DFT results

* ruthenium metal(0001) surface in P6₃/mmc, hexagonal, unreconstructed: GGA-PBEsol (remark: not checked against measurements) work function 5.1 eV [measured: Ru (hcp, P63/mmc): work function = 5.4 eV (single crystal, (0001) face)]
* copper(320) surface in Fm3̄m, cubic, unreconstructed, vicinal to (110): GGA-PBEsol (remark: not checked against measurements) work function 4.4 eV [measured: Cu (Fm-3m): work function = 4.7 eV (approximate value, photoelectric)]
* pseudomorphic Cu overlayer on Ir(111) at 1 ML coverage: RPBE (remark: the added element's arrangement is assumed) work function 4.6 eV